Calculated properties

| crystal | symmetry | system | method | ⟨ε_⊥⟩ [%] |
|---|---|---|---|---|
| Ru₂AgCu₅ | P3m1 | uniaxial strain ε = -1.5% along [0001] | DFT (r2SCAN) | 0.375 |
| HfTi3C3Si | R3m | +1% uniaxial strain along [0001] | DFT (r2SCAN) | -0.187 |
| CsEuTe₂ | P6₃/mmc | uniaxial strain ε = +1.2% along [0001] | DFT-PBEsol | -0.516 |
| hexagonal molybdenum disilicide | - | uniaxial strain ε = -3% along [0001] | hybrid DFT (HSE06) | 0.815 |
| CaBe2Ge2-type YIr₂Si₂ | - | uniaxial strain ε = -2.4% along [001] | DFT (r2SCAN) | 0.863 |
| RuRh | P3̄m1 | uniaxial strain ε = +2% along [112̄0] | DFT (r2SCAN) | -0.510 |
| ZrHf₄Co | P4/mmm | uniaxial strain ε = -1.2% along [001] | DFT (r2SCAN) | 0.391 |
| TiSn₃S₇Se | R3m | uniaxial strain ε = +2% along [0001] | hybrid DFT (HSE06) | -0.404 |